Simulation summary

tetragonal spinel nickel chromite, point defect Fe_Ni, site fraction 1/4 | DFT-PBEsol | lattice constant a: 5.851 Å | lattice constant c: 8.215 Å | mean distance from the doped site to its 4 nearest neighbours: 1.943 Å | change in volume per atom: 1.602 %